First-principles data

Mo self-diffusion along the Σ11 (332)[1-10] symmetric tilt grain boundary in bcc Mo by DFT (PBEsol) (remark: the same calculation in r2SCAN missed its lab check) → Em of the Mo vacancy along [11̄0] 1.30 eV, Em of the Mo vacancy along [113̄] 0.83 eV, activation energy for Mo self-interstitial migration along [11̄0] 0.71 eV, activation energy for Mo self-interstitial migration along [113̄] 0.50 eV